Calculated properties

r2SCAN predicts that Si impurity at the Σ5 (210)[001] symmetric tilt grain boundary in face-centered cubic Al (A = 0.89 nm² per solute) (remark: this method missed its lab check) has an E_seg at the most favorable segregation site, relative to a substitutional site in bulk Al (negative if bound) of -0.34 eV.